crystal  symmetry  case  theory  remark  work function [eV]
magnesium nickel phosphide MgNiP  P4/nmm  (100) surface plane, 9.4 Å slab  r2SCAN+rVV10  -  4.23
lanthanum indium oxide LaInO  P4/nmm  (100) surface plane, 8.1 Å slab  r2SCAN+D4  -  2.81
CaRh2GeP (100)  I4mm  10.1 Å slab  rVV10  -  4.21
Pt-Ag compound Pt6Ag5  C2/m  (100) surface plane, 14.7 Å slab  r²SCAN  -  5.26
niobium cobalt phosphide NbCoP  P-62m  (10-10) surface plane, 10.4 Å slab  HSE06  -  3.74
U-Au compound UAu2  P6/mmm  (10-10) surface plane, 4.1 Å slab  GAM  not the ground state  4.58
rhodium silver fluoride RhAg2F8  C2/m  (100) surface plane, 4.8 Å slab  r²SCAN  doubtful  7.27
V-Mn-Al compound VMnAl2  F-43m  (110) surface plane, 12.4 Å slab  PBEsol  -  4.65
Ga3SeS2  -  Pb substituting for Ga (site 4 of 6) in a sheet, 1 in 18  r²SCAN  doubtful  4.67
Mg-Sn compound MgSn5  P-62m  (10-10) surface plane, 9.8 Å slab  r²SCAN  -  3.94
calcium arsenide CaAs2  Pnma  (001) surface plane, 10.4 Å slab  PBEsol  -  3.48
Hf2CN (100)  P4/nmm  4.8 Å slab  HSE03+SOC  -  3.39
barium platinum arsenide BaPt3As  Cmcm  (110) surface plane, 10.9 Å slab  r²SCAN  -  3.46
strontium oxide Sr5O4  I4/m  (101) surface plane, 8.8 Å slab  r2SCAN+D3(BJ)-ATM  -  2.79
Ta-V-W compound Ta3VW4  P4/mmm  (110) surface plane, 11.2 Å slab  r2SCAN+D3(BJ)-ATM+SOC  -  4.84
Hf5Pd3  P4/mmm  (110) surface, 9.1 Å film  r²SCAN  -  3.86